We ran DFT (r2SCAN) on ZnRa3O4 [No. 167] and found that its r2SCAN-BTE phonon thermal conductivity at room temperature, maximised over all directions is 1.55 W/(m K).